Hg₃BeTe₄ (mercury beryllium telluride) [P-43m, #215] / r2SCAN+rVV10 / Pugh's ductility index (B/G): 2.73 / P-wave velocity V_P: 3.06 km s⁻¹ / speed of sound (transverse waves): 1.52 km s⁻¹ / Debye velocity: 1.71 km s⁻¹ / Debye temperature: 161 K / minimum lattice thermal conductivity κ_min: 0.34 W/m·K
Ge₂Ni₄ScSi₂Zr₂ [Immm, #71] / r²SCAN / resistivity × MFP, worst axis: 44.4 ×10⁻¹⁶ Ω m²
Y4Ga6Al7 [Im-3m] / r²SCAN / optical absorption per unit volume of a small spherical particle in water between 400 and 700 nm: 11 μm²/μm³ / optical absorption per unit volume of a small spherical particle in water between 700 and 1350 nm: 3.1 μm²/μm³
GeTe₂Zr₆ [P-62m, #189] / r²SCAN / real part ε_1 of the complex permittivity for 633 nm light: -5.5 / imaginary part of the dielectric function at 633 nm: 31